When the (210) surface of Fe7Co8Al (Pm-3m) is calculated with r²SCAN, the γ_surf is 2.88 J/m2.

We ran r²SCAN on tetragonal AcNiIrInGa (#129) and found that its net magnetic moment μ is 0.00 μ_B/atom.

We ran r²SCAN+U+rVV10 on the (11-20) surface plane of majindeite (Mg2Mo3O8) and found that its VBM depth below vacuum is 6.08 eV.

We ran r²SCAN on a hydrogen interstitial defect (H_i) in orthorhombic NaPdIn2Pb2 (#63) and found that its binding energy of a single interstitial H atom is -0.26 eV, its ΔV_rel(H_i) is 3.2 Å^3 and its change in total magnetization of the cell upon insertion of one H atom is 0.00 Bohr magnetons.

We ran PBEsol on monoclinic Ti8O15 (#12) and found that its net magnetic moment μ is 0.00 μ_B/atom.

We ran r²SCAN+rVV10 on rhombohedral Zr6Al6Sn2C9 (#166) (ISPIN = 1) and found that its density is 5.60 g/cc, its E_coh is 6.50 eV atom⁻¹ and its electronic DOS g(E_F) is 0.113 per eV per atom.

We ran HSE06 on orthorhombic Cs2MgSiS4 (#70) and found that its mean atomic volume is 32.8 Å3/atom.

When CaGe (Cmcm) is calculated with r²SCAN, the mean atomic volume is 24.6 Å3/atom.

When the (100) surface plane of cubic TiCu24Al7 (#225) is calculated with r²SCAN, the γ_surf is 1.68 J/m2.

When tetragonal Ti4O5 (#87) is calculated with r²SCAN+U, the shear modulus is 100 GPa and the Young's modulus is 253 GPa.

When rhombohedral NaSn2As2 (#166) is calculated with r²SCAN+rVV10, the density is 5.35 g/cc, the E_coh is 3.16 eV atom⁻¹ and the electronic DOS g(E_F) is 0.305 per eV per atom.

We ran HSE06 on tetragonal Ba3Pb2O7 (#136) and found that its calculated E_gap is 1.42 eV.

We ran HSE06 on brannerite-type magnesium metavanadate and found that its calculated E_gap is 4.16 eV.

When tetragonal Fe3Pd (#123) is calculated with r²SCAN, the net magnetic moment μ is 2.28 μ_B/atom.

We ran RPA, on RPBE's structures on the (010) surface plane of orthorhombic Mg2Rh2Hg (#63) (sites: 2) (remark: relaxed again to a volume 8% larger than its try's) and found that its ΔE_ads of CO at the RPA level is -0.05 eV.

When monoclinic K4O(SO4) (#11) is calculated with r²SCAN+rVV10, the mean atomic volume is 19.0 Å3/atom.

When Ta2Co5Rh (P4/mmm) is calculated with r²SCAN, the mean atomic volume is 12.4 Å3/atom.

We ran r²SCAN on LiAgCl2 (R-3m) and found that its density is 4.01 g/cc, its energy above the convex hull of competing phases is 20 meV per atom and its E_coh is 3.08 eV atom⁻¹.

We ran r²SCAN+rVV10 on the (001) surface plane of monoclinic SiOTe (#14) and found that its VBM depth below vacuum is 5.32 eV.

We ran r²SCAN on Cd2SnSiP4 (I-4) and found that its net magnetic moment μ is 0.00 μ_B/atom.

When the (010) surface of Ru3Al2Si (Cmmm) is calculated with r²SCAN, the work function Φ is 4.74 eV.

When Ni6GaTe2 (Cmmm) is calculated with r²SCAN, the density is 8.65 g/cc, the E_coh is 4.11 eV atom⁻¹ and the electronic DOS g(E_F) is 0.465 per eV per atom.

When the (11-21) surface plane of hexagonal Ti3O (#180) is calculated with r²SCAN, the γ_surf is 2.23 J/m2.

When the (110) surface of Zn8Be8Ge16PN31 (P1) is calculated with r²SCAN, the γ_surf is 1.82 J/m2.

We ran r²SCAN on rhombohedral LuAgS2 (#166) and found that its density is 6.94 g/cc, its energy above the convex hull of competing phases is 31 meV per atom and its E_coh is 4.74 eV atom⁻¹.

When cubic MgIn3Te4 (#221) is calculated with r²SCAN+rVV10, the net magnetic moment μ is 0.00 μ_B/atom.

We ran r²SCAN on the (10-1) surface plane of monoclinic BaBi2S4 (#15) and found that its γ_surf is 0.10 J/m2.

We ran r²SCAN on tetragonal Hf2TiAl (#139) and found that its bulk elastic modulus is 108 GPa.

We ran r²SCAN on trigonal Hf2NbC2N (#164) (ISPIN = 1) and found that its formation energy per atom is -1.27 eV atom⁻¹.

When triclinic HfV9O25 (#2) is calculated with r²SCAN+U, the density is 3.89 g/cc and the energy above the convex hull of competing phases is 59 meV per atom.

We ran r²SCAN on the (100) surface plane of orthorhombic GdTiO3 and found that its VBM depth below vacuum is 3.11 eV.

When monoclinic CaHg3Cd3O6(OH)Cl (#12) is calculated with G0W0@r²SCAN (with r²SCAN's spin-orbit coupling added), the calculated smallest direct gap from G0W0 with spin-orbit coupling is 2.53 eV and the calculated minimum direct gap minus fundamental gap from G0W0 with spin-orbit coupling is 0.01 eV.